First-principles data

Ti3SnH [Pm-3m] / r2SCAN+SOC / density of states within about 0.2 eV of the Fermi level: 1.030 states/eV per atom
TiRh5 [Cmmm] / optB88-vdW / density of states within about 0.2 eV of the Fermi level: 1.124 states/eV per atom
Ta3Nb [No. 225] / r2SCAN / density of states within about 0.2 eV of the Fermi level: 1.319 states/eV per atom / mean Fermi velocity: 5.754 10⁵ m/s / Drude plasma energy (mean over directions): 8.848 eV / resistivity times mean free path, ρλ (mean over directions): 4.261 10⁻¹⁶ Ω m²
Zr5CN4 [P-6m2] / rev-vdW-DF2 / density of states within about 0.2 eV of the Fermi level: 0.653 states/eV per atom
Ni2PdSi2 [No. 127] / r2SCAN / density of states within about 0.2 eV of the Fermi level: 0.148 states/eV per atom
Ga4BSb5 [R3m] / WC / density of states within about 0.2 eV of the Fermi level: 0.037 states/eV per atom
Ti2VSi3 [No. 38], under 12 GPa / r2SCAN+D3(BJ)-ATM / density of states within about 0.2 eV of the Fermi level: 0.511 states/eV per atom
ZrCu2Ga [Fm-3m] / HSE06 / density of states within about 0.2 eV of the Fermi level: 0.238 states/eV per atom / mean Fermi velocity: 9.273 10⁵ m/s
MgSc2Pd3 [No. 123], under 10 GPa / AM05 (remark: doubtful) / density of states within about 0.2 eV of the Fermi level: 0.477 states/eV per atom
Mg2AuCu [P4/mmm], on the lattice of Mg2AuAg / r2SCAN+rVV10 / density of states within about 0.2 eV of the Fermi level: 0.285 states/eV per atom / mean Fermi velocity: 11.63 10⁵ m/s
TaW2Ru [No. 6] / HSE06 / density of states within about 0.2 eV of the Fermi level: 0.625 states/eV per atom / mean Fermi velocity: 4.809 10⁵ m/s
V2Fe [No. 164], under 5 GPa / r2SCAN / density of states within about 0.2 eV of the Fermi level: 0.440 states/eV per atom